{"compound": "SrSmFeO₄", "space_group": "I4mm, No. 107", "method": "hybrid DFT (HSE06)", "formation energy [eV/atom]": -2.72}
{"compound": "CoGa", "space_group": "P2₁, No. 4", "system": "(101̄) facet", "method": "DFT (r2SCAN)", "surface energy [J/m2]": 1.64}
{"compound": "perovskite SrHfS3", "space_group": "Pnma", "system": "(101) surface", "method": "r2SCAN+rVV10", "surface energy [J/m2]": 0.84}
{"compound": "wurtzite aluminum nitride", "space_group": "P6₃mc, No. 186", "method": "a thermal average over PBEsol's bands (fitted to HSE06's)", "electrons' conductivity mass on HSE06's bands [mₑ]": 0.313}
{"compound": "wurtzite magnesium telluride", "method": "AMSET without the carriers' screening of phonons (r2SCAN's bands fitted to HSE06's, with spin-orbit coupling)", "mobility of holes at 900 K by AMSET [cm²/(V s)]": 5, "peak power factor with holes at 900 K by AMSET [μW/(cm K²)]": 9.2, "Seebeck coefficient with 10¹⁹ holes per cm³ at 900 K by AMSET [μV/K]": 496, "peak figure of merit with holes at 900 K for an assumed lattice": 0.59, "mobility of holes at 900 K by AMSET along the second-best axis [cm²/(V s)]": 4, "rate at which polar phonons scatter holes in the pure crystal at 900 K [per ps]": 293.8}
{"compound": "Sr₉Sn₃N₂", "space_group": "P3̄m1, No. 164", "method": "hybrid DFT (HSE06)", "formation energy [eV/atom]": -0.67}
{"compound": "Sc3AsTe3", "space_group": "P21/m", "method": "hybrid DFT (HSE06)", "formation energy [eV/atom]": -1.43}
{"compound": "ThCu₆Al₆", "space_group": "Immm, No. 71", "method": "DFT (r2SCAN)", "mean ε2 of the transitions between bands from 800 to 2500 nm": 32.5, "mean absorption of a small sphere in water from 700 to 1350 nm [μm² per μm³]": 4.4, "mean absorption of a small sphere in water from 400 to 700 nm [μm² per μm³]": 12.3}
{"compound": "Pd₄Si", "space_group": "I4/m, No. 87", "method": "DFT (r2SCAN)", "formation energy [eV/atom]": -0.34}
{"compound": "ScZr₂In", "space_group": "I4/mmm, No. 139", "system": "(100) facet", "method": "DFT-PBEsol", "surface energy [J/m2]": 1.58}
{"compound": "MnNi5", "space_group": "Cmmm", "system": "(001) surface", "method": "DFT (r2SCAN)", "surface energy [J/m2]": 2.50}
{"compound": "Mo2N", "space_group": "I41/amd", "method": "r2SCAN, from the optical spectrum", "plasma energy of the free electrons [eV]": 5.27}
{"compound": "Cd₄BeIn₂Te₈", "space_group": "I4̄m2, No. 119", "system": "temperature: 300, mass of: Cd, mass: 200.6", "method": "Boltzmann equation in r2SCAN+rVV10, with Cd's mass set to 200.6", "share of the lattice thermal conductivity that is tunnelling between modes at 300 K by the Boltzmann equation in r2SCAN, with one element's mass changed [%]": 3.32, "share of the heat-carrying phonons' scattering that is by four-phonon collisions at 300 K by the Boltzmann equation in r2SCAN, with one element's mass changed [%]": 14.5, "free path beyond which half of the heat is carried at 300 K by the Boltzmann equation in r2SCAN, with one element's mass changed [nm]": 53.8, "lattice thermal conductivity along a at 300 K by the Boltzmann equation in r2SCAN, with one element's mass changed [W/(m K)]": 2.21, "lattice thermal conductivity along b at 300 K by the Boltzmann equation in r2SCAN, with one element's mass changed [W/(m K)]": 2.21, "lattice thermal conductivity along c at 300 K by the Boltzmann equation in r2SCAN, with one element's mass changed [W/(m K)]": 2.32}
{"compound": "Cs₂LiGa₃F₁₂", "space_group": "R3̄m, No. 166", "system": "(0001) facet", "method": "DFT (r2SCAN)", "surface energy [J/m2]": 0.36}
{"compound": "Na₃BaGe₃", "space_group": "P6₃/m, No. 176", "method": "DFT-PBEsol", "logarithmic mean energy of the phonons that couple [meV]": 11.7, "product of λ and the phonons' mean square energy [meV²]": 58}
{"compound": "monoclinic LiYO₂", "method": "DFT (r2SCAN)", "magnetic moment [μB/atom]": 0.00}
{"compound": "Pt₂Se₃", "space_group": "C2/m, No. 12", "system": "(201̄) facet", "method": "DFT (r2SCAN)", "work function [eV]": 5.03}
{"compound": "Sc₃SeS₂", "space_group": "P3̄m1, No. 164", "method": "DFT (r2SCAN)", "mean linear thermal expansion at 300 K in the full quasi-harmonic approximation by r2SCAN [10⁻⁶/K]": 14.2, "share of the positive part of the expansion at 300 K that modes with a negative Grüneisen parameter cancel, by r2SCAN [%]": 0.00, "mismatch between 21 × 10⁻⁶/K and the mean linear thermal expansion at 300 K by r2SCAN [10⁻⁶/K]": 7.7}
{"compound": "Hf₄N₃", "space_group": "R3̄m, No. 166", "method": "linear response in r2SCAN", "electron-phonon coupling λ in r2SCAN": 0.54}
{"compound": "SrIn₅O₈", "space_group": "F4̄3m, No. 216", "method": "DFT (r2SCAN)", "volume [Å³/atom]": 14.7}
{"compound": "Nb₃Cu₂", "space_group": "I4/mmm, No. 139", "method": "DFT (r2SCAN)", "density [g/cm³]": 8.61, "energy above competing phases [meV/atom]": 49, "cohesive energy [eV/atom]": 5.36, "states at Fermi level [per eV per atom]": 0.60}
{"compound": "Sr2ZrNb4O9", "space_group": "P4/mmm", "method": "DFT (r2SCAN)", "formation energy [eV/atom]": -2.92}
{"compound": "AgAl3As2Te2", "space_group": "Fmm2", "method": "DFT (r2SCAN)", "bulk modulus [GPa]": 60}
{"compound": "Ba2Zn2Sb2O", "space_group": "P63/mmc", "method": "r2SCAN+rVV10", "lattice thermal conductivity in its best direction at 300 K by the Boltzmann equation in r2SCAN [W/(m K)]": 3.62}
{"compound": "MnMoN₂", "space_group": "Pbcm, No. 57", "system": "(114) facet", "method": "DFT (r2SCAN)", "surface energy [J/m2]": 2.27}
{"compound": "CsPt₂Se₃", "space_group": "R3̄m, No. 166", "method": "hybrid DFT (HSE06)", "lattice thermal conductivity along a at 300 K by the Boltzmann equation in HSE06 [W/(m K)]": 2.75, "lattice thermal conductivity along b at 300 K by the Boltzmann equation in HSE06 [W/(m K)]": 2.75, "lattice thermal conductivity along c at 300 K by the Boltzmann equation in HSE06 [W/(m K)]": 0.32, "free path beyond which half of the heat is carried at 300 K by the Boltzmann equation in HSE06 [nm]": 13.4, "mean lattice thermal conductivity with one isotope of each element at 300 K by the Boltzmann equation in HSE06 [W/(m K)]": 2.03, "share of the heat-carrying phonons' scattering that is by four-phonon collisions at 300 K by the Boltzmann equation in HSE06 [%]": 13.5}
{"compound": "antiperovskite Y₃SnC", "method": "the bands' velocities (r2SCAN, with PBEsol's spin-orbit correction)", "plasma energy in r2SCAN, with any correction for spin-orbit coupling [eV]": 3.13}
{"compound": "BaMg₃TiN₄", "space_group": "Cm, No. 8", "method": "r2SCANh", "magnetic moment [μB/atom]": 0.00}
{"compound": "Ce₅Ti₂O₁₂", "space_group": "C2/m, No. 12", "system": "temperature: 300, mass of: Ti, mass: 140.0", "method": "Boltzmann equation in r2SCAN, with Ti's mass set to 140", "remark": "without scattering by electrons or spins; metallic, and in good metals electrons carry most of the heat; the lattice part leaves out scattering by electrons, so may be too high", "lattice thermal conductivity along b at 300 K by the Boltzmann equation in r2SCAN, with one element's mass changed [W/(m K)]": 4.76, "lattice thermal conductivity along c at 300 K by the Boltzmann equation in r2SCAN, with one element's mass changed [W/(m K)]": 3.26}
{"compound": "BaSr₂Au₂", "space_group": "R3̄, No. 148", "system": "(101̄1) facet", "method": "DFT (r2SCAN)", "work function [eV]": 2.67}
{"compound": "Zr₂Sb", "space_group": "I4/mmm, No. 139", "method": "DFT (r2SCAN)", "density [g/cm³]": 7.42, "energy above competing phases [meV/atom]": -26, "cohesive energy [eV/atom]": 5.37, "states at Fermi level [per eV per atom]": 0.63}
{"compound": "PbSiO3", "space_group": "R-3", "method": "r2SCAN's bands fitted to HSE06's (with spin-orbit coupling)", "band gap of the bands used, in HSE06 with spin-orbit coupling [eV]": 3.22}